InGaZnO4 in the amorphous phase, O atom (of a hydroxyl; neighbours In at 2.12 Å (which has 6 O), In at 2.12 Å (6 O); H at 0.963 Å; 0.96 Å from the defect) at an O vacancy holding two H (charge +2; as one H on metal and a hydroxyl; the missing O was bonded to 2 Ga and 1 Zn; nearest metals Ga at 1.8 Å, Ga at 1.9 Å, Zn at 2.5 Å, Zn at 3.9 Å and Ga at 3.9 Å)
functional: DFT (r2SCAN)
remark: not checked against measurements; a learned potential made the glass; without the cell's charged background, about 0.2 eV higher per unit of positive charge; with the core hole its sign may differ
initial-state oxygen 1s core-electron binding energy minus its mean value in the film without defects: -0.11 eV
O 1s binding energy shift in the initial-state approximation, relative to the same atom without the defect: 0.68 eV